First-principles data

BaSrScTaO6 [P42/mmc] / PBEsol / mean electron mass 0.54 m_e
TlSbTi₂O₆ [Amm2] / PBE (remark: doubtful: it includes the strain energy of another functional's geometry) / energy of formation -2.11 eV/atom
TaWSi₂C₄ [P3m1], (0001) in-plane biaxial strain of -2.4%, no out-of-plane cell relaxation / r2SCAN / mean distance to the nearest neighbour 1.918 Å / shortest distance from Ta to its first shell of neighbours 2.030 Å / longest distance from Ta to its first shell of neighbours 2.137 Å
GeSb₂STe₃, isolated sheet, ε = +1.6% along the shortest lattice translation, zero transverse strain / HSE06 / calculated smallest direct gap 0.662 eV
SnGeSi2O8 [Pmmm], +1.5% shear strain between [100] and [001] / PBE0@PBE / calculated smallest direct gap 4.401 eV
HfTi₂O₆ [C2] / PBE (remark: doubtful: it includes the strain energy of another functional's geometry) / energy of formation -3.10 eV/atom
Ga₂AlN₃ [I4̄m2] / MACE-MPA-0 (machine-learned potential) (remark: without LO-TO splitting) / top optical phonon 732 cm-1
BiRuO₃ [R3c] / WC / density of states within about 0.2 eV of the Fermi level 0.694 states/eV per atom
TaWCo3Cu [R3m] / MACE-MPA-0 (machine-learned potential) / bulk modulus 230 GPa
Mg₃NH₃ [Pm3̄m] / PBEsol / density 2.031 g/cm³ / mean distance to the nearest neighbour 2.095 Å / lattice constant a 4.189 Å / mean distance from the N site to its 6 nearest neighbours 2.095 Å
La₂Y₃LuO₉ [Cm], (100) in-plane biaxial strain of -3%, no out-of-plane cell relaxation / PBE / energy relative to the unstrained cell 31.18 meV/atom / mean in-plane stress, positive in tension -11.71 GPa
Ga4TeSe3 [P3m1] / SevenNet-0+D3(BJ) (machine-learned potential) / elastic constant C44 8.58 GPa / Poisson's ratio (Hill average) 0.285
LaH2F [P6/mmm], -1% uniaxial strain along [11-20] / PBEsol / volume 17.0 Å³/atom
rock-salt AgBr [Fm-3m], -0.5% biaxial strain in the (111) plane / PBEsol / mean electron mass 0.18 m_e; vs measured: unstrained AgBr (Fm-3m): electron mass = 0.29 m_e
δ′-NbN [P63/mmc] / PBEsol / density 8.515 g/cm³ / mean distance to the nearest neighbour 2.193 Å / lattice constant a 2.957 Å / lattice constant c 5.507 Å / shortest distance from Nb to another atom 2.193 Å; vs measured: a = 2.965, c = 5.535 Å (δ', hexagonal); NbN (δ, cubic, B1 (rock-salt), Fm-3m): density = 8.47 g/cm³ (calculated from X-ray lattice constants)
Cd₂ZnS₃ [Imm2] / Stillinger-Weber (force field) / volume 23.0 Å³/atom